DFT results

Formula	Space group	Case	Method	Remark	Electron effective mass [electron masses]
ordered Sn1.5Ge1.5Cl8	P1, triclinic	+3% uniaxial strain along [100]	HSE06 hybrid DFT	-	1.25
ordered Ga0.4Sc0.6N	C2/m, monoclinic	+1% biaxial strain in the (010) plane	DFT (PBEsol)	doubtful	0.47
C10H8N2S	P-1, triclinic	at 1.5 GPa	DFT-LDA	-	2.51
ordered K0.5Li0.5NbS3	R3, rhombohedral	+1% biaxial strain in the (10-10) plane	GLLB-SC	doubtful	1.32
FeCaSrH6	F-43m, cubic	-	HSE06 hybrid DFT	-	1.25
TlOsBr6	R-3m, rhombohedral	-	DFT (PBEsol)	doubtful	1.04
Cs2K2Mg4Sb3As	I4mm	-	HISS	-	0.20
potassium peroxide (KO)	P63/mmc, hexagonal	-	DFT-LDA	-	1.13
C4H10N2S4	P21/c, monoclinic	+3% shear strain between [010] and [001]	HSE06+D3(BJ)	-	1.24
C8H6I4	P-1	at 4.5 GPa	TASK	-	1.72
Ge2H6O2S	Cmcm, orthorhombic	-2.25% uniaxial strain along [010]	PBEsol+D3(BJ)	-	0.77
ZnPb4S2Se3	R-3m, rhombohedral	-	r2SCAN meta-GGA	-	0.23
Zn5MgS6	C222, orthorhombic	-2% uniaxial strain along [001]	r2SCAN meta-GGA	-	0.21
InGaSTe	Ima2	at 4.5 GPa	HSE06 hybrid DFT	doubtful: the gap is so narrow that the bands may be inverted	0.29
KCdCO3H	P-6m2, hexagonal	-	DFT (PBEsol)	-	0.34
lanthanum lutetium oxide (LaLuO3)	P3m1, trigonal	+1.5% uniaxial strain along [11-20], other dimensions held	AM05	-	1.08